DFT results

Within GGA-PBEsol, RbAuIBr2 (P-1, #2) (remark: doubtful: the gap is so narrow that the bands may be inverted) is found to have an electron effective mass of 0.11 electron masses.